Computed values

A Ga atom (neighbours O at 1.82, 1.84, 1.87 and 1.90 Å; nearest metal Zn at 2.77 Å; 4.67 Å from the defect) at an O vacancy holding one H (charge 0; as H on metal; the missing O was bonded to 1 Ga and 2 Zn; nearest metals Zn at 1.6 Å, Ga at 1.9 Å, Zn at 1.9 Å, Zn at 3.1 Å and Zn at 3.5 Å) in non-crystalline Ga-Zn oxide of metal composition Ga:Zn = 1:5 was studied in r2SCAN (remark: a learned potential made the glass; it may ionize in a larger cell; this form is never the stable one in HSE06), where its net s spin on the atom (in its PAW sphere) equals 0.004 electrons, its net p spin on the atom (in its PAW sphere) equals 0.003 electrons and its net d spin on the atom (in its PAW sphere) equals 0.001 electrons.
the fragmentation of surface-bound Ti(cyclo[CCHCHCHCH]) into Ti and cyclo[CCHCHCHCH] adsorbates on the (0001) face of Ti5Si3 (Si/Ti-terminated) was studied in harmonic transition-state theory on RPBE//rev-vdW-DF2 (remark: the program warned about an electronic state; the saddle has no imaginary mode on a rigid slab), where its log10 of the forward rate constant in s⁻¹ (200 °C) equals 2.5, its log10 of the forward rate constant in s⁻¹ (300 °C) equals 4.3, its log10 of the forward rate constant in s⁻¹ (400 °C) equals 5.5 and its log10 of the backward rate constant in s⁻¹ (300 °C, per site at unit coverages) equals 9.0.
Sn on Zn's site near the interface of amorphous Al2O3 on amorphous InGaZn4O7 (0.3 Å into the amorphous Al2O3 from interface 2, at a site bonded to 3 O, Fermi level at the VBM of amorphous InGaZn4O7, against grey Sn and hcp Zn) was studied in HISS (remark: one site in one model; a hybrid's energy for a metal is a doubtful reference; not checked against measurements), where its formation energy (charge +2) equals -4.12 eV, its formation energy (charge +1) equals -1.44 eV and its formation energy (charge 0) equals 0.74 eV.
Within r2SCAN, an O atom (bonded to 2 In and 2 Zn; 2.42 Å from the defect) at an O vacancy holding one H (charge -1; as H on metal; the missing O was bonded to 4 Zn; nearest metals Zn at 1.7 Å, Zn at 1.7 Å, Zn at 1.9 Å, Zn at 2.3 Å and Zn at 3.2 Å) in non-crystalline In-Zn oxide of metal composition In:Zn = 1:2 (remark: not checked against measurements; a learned potential made the glass; it may ionize in a larger cell; metals trap two of the electrons, and in HSE06 such forms are almost never as stable as charge +1; without the cell's charged background, about 0.2 eV higher per unit of positive charge; with the core hole its sign may differ) is found to have an initial-state O 1s binding-energy shift (relative to its element's mean in the defect-free film) of 0.14 eV and an initial-state O 1s binding-energy shift (relative to the same atom without the defect) of 0.04 eV.
Within rev-vdW-DF2, an adlayer of atomic Ni on Al-terminated NiAl(100) (1.0 nm² cell) (remark: not checked against measurements; the program warned about an electronic state) is found to have a mean formation energy per adsorbate (4.0 per nm², against Ni(s)) of -0.39 eV, a mean formation energy per adsorbate (6.0 per nm², against Ni(s)) of -0.36 eV, a mean formation energy per adsorbate (8.0 per nm², against Ni(s)) of -0.32 eV and a mean formation energy per adsorbate (20.1 per nm², against Ni(s)) of -0.05 eV.
A Cl atom (in Cl3Zr; bonded to Zr, and to La of the surface; accepting 2 H bonds from O; one of 2 alike) of the adsorbed product of the step O-H* + ZrCl4 → O-ZrCl3* + HCl on hydroxylated (0001) surface of hexagonal La2O3 with 10.0 OH groups per nm² (surface concentration Γ = 0.83 nm⁻²) was studied in r2SCAN ΔSCF on r2SCAN+rVV10 geometries (remark: not checked against measurements; one of several forms of this termination; the surface is metastable, as it has a lower form; the product may have lower forms; a little less sure, as it converged slowly), where its core-level Cl 2p3/2 binding-energy shift (relative to Cl bonded to Zr in gaseous ZrCl4) equals -3.75 eV and its final-state (screening) part of the Cl 2p3/2 shift (relative to Cl bonded to Zr in gaseous ZrCl4) equals -1.02 eV.
W_1 on Nb(100) was studied in r2SCAN+rVV10, where its distance to the nearest Nb atom (at its lowest site) equals 2.55 Å, its height above the clean surface's outermost atom (at its lowest site) equals 1.50 Å, its Bader charge (at its lowest site) equals -0.85 e and its magnitude of its Hirshfeld spin moment (at its lowest site) equals 0.00 μB.
Within ωB97X-D3(BJ), the transition state for the gas-phase protolysis reaction RhF6 + CH3CH2OH → Rh(CH3CH2O)F5 + HF (doublet spin state, step 1 of the 2-step pathway) (remark: spin-contaminated) is found to have a Rh-F distance (bond that the reaction breaks) of 1.86 Å, a Rh-F Mayer bond order (bond that the reaction breaks) of 0.74, a H-O distance (bond that the reaction breaks) of 1.00 Å, a H-O Mayer bond order (bond that the reaction breaks) of 0.85, a Rh-O distance (bond that the reaction forms) of 3.24 Å and a Rh-O Mayer bond order (bond that the reaction forms) of 0.00.
the gas-phase dissociative electron attachment e⁻ + RuH(iPr-amd)(CO)2 → Ru(iPr-amd)(CO)2 + H⁻ (iPr-amd: N,N'-diisopropylacetamidinato) was studied in PBE0-D3(BJ)//ωB97X-D3(BJ) (remark: not checked against measurements), where its thermochemical threshold energy at 0 K equals 2.12 eV.
Within PBEsol, a freestanding 1.1 nm thick membrane with (11-20) surface orientation, made of Co in P63/mmc, no. 194 (9-atomic-layer-thick film) (remark: a lower magnetic state may have been missed) is found to have a density of states at the Fermi level of 0.827 states/(eV atom).
Si3H8* dissociation to SiH3SiH2SiH2* + H* on the (10-12) face of Si-terminated NbSi2 carrying 7.8 CH3O per nm² (lateral cell area: 1.53 nm²) was studied in r2SCAN+rVV10//rev-vdW-DF2 (remark: the same calculation in rev-vdW-DF2 missed its lab check on clean surfaces' barriers; the barrier may be too high, as the path starts above the reactants' lowest state; the surface itself rearranges; the layer rearranges into a higher form than its reference, and a lower one may exist), where its energy of the transition state relative to the gas-phase reactant equals 1.52 eV.
Within r2SCAN with HSE06 band edges, a C substitutional on As in ordered In0.25Al0.75As in P-43m, no. 215 (chemically ordered alloy, growth conditions giving the lowest formation energy, Δμ(C) = 0 eV, Δμ(As) = -0.78 eV with respect to elemental C and As) (remark: not checked against measurements) is found to have a formation energy with Fermi level at valence band top (charge -1) of 2.43 eV and a formation energy with Fermi level in mid gap of 1.35 eV.
An O atom (neighbours Ga at 1.89 Å (which has 5 O), Zn at 1.90 Å (4 O), Zn at 1.91 Å (5 O); 3.95 Å from the defect) at an O vacancy (charge 0; the missing O was bonded to 1 In and 3 Zn; nearest metals Zn at 1.5 Å, In at 1.9 Å, Zn at 2.3 Å, Zn at 2.5 Å and Zn at 3.7 Å) in a-InGaZnO (In:Ga:Zn = 2:1:2) (broadening = 1 eV, energy calibrated to expt. ZnO peak) was studied in LAK with a full core hole on r2SCAN geometries (remark: such values missed their lab check; a learned potential made the glass), where its onset of the O K-edge absorption (where the cross-section reaches 0.25 Mb) equals 531.85 eV, its centroid of the O K-edge absorption (over 528 to 548 eV) equals 538.94 eV, its peak energy of the O K-edge absorption (1st of 5 peaks) equals 534.5 eV, its peak energy of the O K-edge absorption (2nd of 5 peaks) equals 536.0 eV, its peak energy of the O K-edge absorption (3rd of 5 peaks) equals 538.7 eV and its peak energy of the O K-edge absorption (4th of 5 peaks) equals 541.3 eV.
A Ga atom (bonded to 4 O; to 5 O without the defect; 2.18 Å from the defect) at an O vacancy (charge 0; the missing O was bonded to 2 In and 1 Ga; nearest metals In at 1.9 Å, In at 2.1 Å, Ga at 2.2 Å, In at 3.6 Å and In at 3.6 Å) in amorphous In-Ga oxide (In:Ga = 2:1) was studied in r2SCAN (remark: such values missed their lab check; a learned potential made the glass; it may ionize in a larger cell), where its quadrupole coupling C_Q of ⁷¹Ga equals 21.5 MHz and its field-gradient asymmetry η equals 0.38.
Within HSE06, a Si dangling bond (backed by two Si and one O) with added OH near the interface of HfO2/SiO2 on Si(001) (0.5 Å into the Si from interface 4, the lower (001) face of Si against SiO2) (remark: one site in one model; shallow levels aren't counted; a lower structure may be missing) is found to have a stable charge across the gap of Si of 0.00 e.
the aqueous conversion of [Zr(C3H2O4)2(OH)(H2O)2]⁻ (pentagonal bipyramidal, singlet, ligand bound by 4 carboxyl O) to [Zr(C3H2O4)2(OH)(H2O)]⁻ (octahedral, singlet, ligand bound by 4 carboxyl O) (balanced by liquid water; ligand, in any protonation state: malonate) was studied in LC-ωPBE-D3(BJ)/SMD//B3LYP-D4 with no outer waters (remark: not checked against measurements), where its standard Gibbs energy change at 25 °C equals -6.9 kJ/mol.
Within r2SCAN, wurtzite Al0.75Sc0.25N with Zn on 8.33% of the cation sites and Ti on 8.33% of the cation sites (stress-free, one quasi-random Al28Sc12Ti4Zn4N48 cell, uniform polarization reversal through the layered hexagonal structure) (remark: the same calculation in r2SCAN+rVV10 missed its lab check; real films switch at far lower fields) is found to have an intrinsic coercive field from the path's steepest slope (forward) of 13.1 MV/cm and an intrinsic coercive field from the path's steepest slope (backward) of 12.2 MV/cm.
A Sc substitutional on Si in Si2N2O in Cmc21, no. 36 (charge +1, spin 1, about C1 symmetry, nucleus: O with 2 Si at 1.61 to 1.64 Å, 2.64 Å from the atom with the most spin) was studied in r2SCAN on HSE06 geometries (remark: in a test radical the isotropic part was over 25% off the all-electron value), where its isotropic ¹⁷O hyperfine coupling a equals -6.13 MHz and its axial ¹⁷O hyperfine coupling b (A∥ = a + 2b) equals -2.63 MHz.
perovskite CaTiO3 with 2 Bi for Ca and 1 Ca vacancy in 8 formula units (lowest arrangement found, stress-free, space group Pm, pseudocubic axes a ≤ b ≤ c) was studied in r2SCAN+rVV10 (remark: not checked against measurements; the perovskite cell's tilts and polarity may come from its cation order), where its mean bond angle at the anions that join octahedra equals 154.3 degrees and its largest deviation of a cell angle from 90° equals 1.0 degrees.
Within ωB97M-V/SMD//B3LYP-D4, the transition state in the aqueous cleavage of the Zr-O bond of Zr(OSiH3)2(OH)-OSiH3 (a cluster model of a silicate of Zr) by water (3 further explicit waters, in pure water, hydrolysis; at this point: Zr-O breaks) is found to have a Zr-O Wiberg bond order (bond to the leaving group) of 0.03, an intrinsic atomic orbital charge on the central Zr of 1.77 e and an intrinsic atomic orbital charge on the leaving O of -0.89 e.
Within harmonic transition-state theory on r2SCAN+rVV10//rev-vdW-DF2, O-O bond scission in adsorbed O2 to give 2 O* on Ir(211) precovered by 9.1 O nm⁻² (lateral cell area: 1.09 nm²) (remark: the same calculation in rev-vdW-DF2 missed its lab check on clean surfaces' barriers; the layer has a lower arrangement that the search missed; the layer rearranges into a higher form than its reference, and a lower one may exist; the search may have missed a lower arrangement of the layer; any barrier to entering the layer is left out) is found to have a log10 of the reaction probability per collision from the gas (300 °C, if the layer doesn't block it) of 0.0.
One H2 molecule in amorphous phase of GeO2 (at the minimum-energy site of one simulation cell, centre 3.03 Å from the closest atom of the guest-free glass, closest contact H···O = 2.83 Å) was studied in PBE0-D3(BJ) on r2SCAN+rVV10 geometries (remark: not checked against measurements; a learned potential made the glass), where its solution energy (from the free gas, negative if bound) equals -0.12 eV.
The etch step (*Ge)(*Si)(*SiH)GeH + H2O(g) → (*Si)(*SiH)GeH(OH) + *GeH (H2O breaking the Ge-Ge back bond) on H/Si0.5Ge0.5(100)-(2×1) at a coverage of one H on each dimer atom (at the Ge initially bonded to H (1.54 Å), Si (2.40 Å), Si (2.46 Å) and Ge (2.44 Å), breaking its 2.44 Å bond, 1.22 nm² cell) was studied in rev-vdW-DF2//r2SCAN+rVV10 (remark: not checked against measurements; one random arrangement of the alloy), where its adsorption energy before reaction (negative if bound) equals -0.23 eV and its reaction energy (from the separated reactants to the product) equals 0.85 eV.
An O atom (bonded to 1 In and 2 Ga at 1.88 to 2.17 Å) in a-InGaZnO (In:Ga:Zn = 3:1:1) (defect-free, melt-quenched sample 5) was studied in HSE06 on r2SCAN geometries (remark: such values missed their lab check; a learned potential made the glass), where its quadrupole coupling C_Q of ¹⁷O equals 5.67 MHz.